Simulation summary

| formula | symmetry | case | functional | remark | result |
|---|---|---|---|---|---|
| orthorhombic BaHfF₆ (barium hexafluorohafnate) | Cmme, No. 67 | substitutional Al impurity at the Hf site (Al(Hf)), in the growth limit that most favours this defect | r2SCAN with HSE06 band edges | further charges may be stable | formation energy with the Fermi level at midgap -0.05 eV |
| orthorhombic NbCoIr₂ | Amm2, No. 38 | - | r2SCAN+SOC | - | Co orbital magnetic moment (spin quantization axis along [0 −0.15 1]) 0.055 μ_B |
| antiperovskite Sc₃PbB | - | - | HSE06+SOC | - | σ/τ (undoped, 300 K) 26 ×10¹⁸ per Ω m s; σ/τ (undoped, 600 K) 32 ×10¹⁸ per Ω m s; σ/τ (undoped, 900 K) 39 ×10¹⁸ per Ω m s |
| triclinic YCuW₂O₈ | P1̄, No. 2 | - | GW (G₀W₀@r2SCAN) | - | theoretical E_g^dir 2.65 eV; theoretical E_g (with SOC) 2.49 eV; theoretical minimum direct band gap with spin-orbit coupling 2.62 eV |